compound; symmetry; method; result
tetragonal CrSrF₄; I4/mcm; spin-polarised G0W0 from HSE06; margin from the conduction edge up to the lowest empty d level by G0W0 from HSE06 1.29 eV
tetragonal Ca₂SbH; P4/nmm; the RPA on formation and cohesion (on r2SCAN's orbitals); "formation energy by the RPA -0.98 eV per atom; cohesive energy by the RPA 3.02 eV per atom"